Simulation summary

Compound; Space group; Case; Method; Remark; Result
tetragonal B₂MnTa₂; P4/mbm; -; r²SCAN+DMFT at 600 K with a fixed double counting; -; "T_vis of a 10 nm metal film from DMFT 19 %; Eg from paramagnetic DMFT optics 0.0 eV; conductivity spectral weight from 0 to 0.5 eV in DMFT, normalised to its band-theory value 94 %; absorption coefficient at a wavelength of 5000 nm from dynamical mean-field theory 32.9 per μm; DMFT-calculated reflectivity R at λ = 5000 nm 89 %; solar absorptance αs of a planar surface (DMFT) 44 %"
ilmenite NaBiO3; R-3; -; Boltzmann equation in r²SCAN; -; "r2SCAN BTE coherent share of κ_lat at 300 K 4.00 %; lattice thermal conductivity anisotropy ratio κ_max/κ_min at 300 K (BTE, r2SCAN) 2.70; smallest principal value of the lattice thermal conductivity tensor at 300 K from the Boltzmann transport equation with r²SCAN 2.42 W m⁻¹ K⁻¹; average phonon linewidth-to-frequency ratio at 300 K from the Boltzmann transport equation with r2SCAN 2.10 %; κl,avg (300 K, phonon BTE, r2SCAN) 5.16 W m⁻¹ K⁻¹; r2SCAN orientationally averaged lattice thermal conductivity κ_lat for 20 nm grains at 300 K 2.13 W m⁻¹ K⁻¹"
monoclinic Cu₂S₅Sr₂Zr; C2/m; temperature: 900, bands: hse06, doping: 19; r²SCAN's bands fitted to HSE06's (with spin-orbit coupling); -; Eg used (HSE06+SOC, < 0 for band overlap) 0.91 eV
orthorhombic indium titanate (In₂TiO₅); Pnma; -; r2SCAN meta-GGA; -; theoretical direct band gap 2.78 eV
orthorhombic LaMoO₃; Pnma; -; Boltzmann equation in r²SCAN+U; without scattering by spins; "κ_lat anisotropy ratio (max/min) at 300 K from BTE calculations using r2SCAN with a Hubbard U correction 1.08; r2SCAN+U BTE phonon thermal conductivity κph in the direction of poorest heat conduction at 300 K 4.99 W m⁻¹ K⁻¹; isotropically averaged lattice contribution to the thermal conductivity at 300 K (DFT+U, r2SCAN functional) 5.20 W m⁻¹ K⁻¹"
O3-NaScO2; R-3m; temperature: 300, bands: hse06, carriers: electrons, doping: 19; r²SCAN's bands fitted to HSE06's (without spin-orbit coupling); -; HSE06 bandgap used in the calculation 5.83 eV
rhombohedral AsGaSZn; R3m; -; AMSET without the carriers' screening of phonons (r²SCAN's bands fitted to HSE06's, with spin-orbit coupling); -; "AMSET-calculated hole mobility μh at 600 K 57 cm² V⁻¹ s⁻¹; maximum p-type power factor at 600 K from AMSET 13.0 μW/(cm K²); AMSET-predicted Seebeck coefficient α at nh = 10¹⁹ cm⁻³ and T = 600 K 308 μV/K; maximum p-type thermoelectric figure of merit at 600 K (assumed κL) 0.43; AMSET hole mobility along the second-best axis at 600 K 82 cm² V⁻¹ s⁻¹; polar optical phonon scattering rate of holes in the pure crystal at 600 K 70.3 per ps"
monoclinic AlCdCuTe₃; Cm; -; strained cells' stresses (r²SCAN); -; input longitudinal modulus for the AMSET calculation 78 GPa
tetragonal ordered Mg₀.₅Cd₀.₅SnAs₂; I4̄; -; r2SCAN meta-GGA; -; bulk modulus B 54 GPa
monoclinic ordered CdSiAs₀.₅P₁.₅; C2; -; r²SCAN+rVV10; -; volume per atom 21.7 A^3/atom
monoclinic Ba₂BiO₆Pb; C2/m; -; r2SCAN meta-GGA; -; volume per atom 16.2 A^3/atom
Sc3NiSn2; Pnma; -; r²SCAN+rVV10; -; "width of the photon-energy interval showing hyperbolic behaviour 0.00 eV; chroma √(a*² + b*²) 2; CIELAB L* 74; CIELAB a* 1; color coordinate b* 2; minimum plasma energy over polarizations 1.07 eV"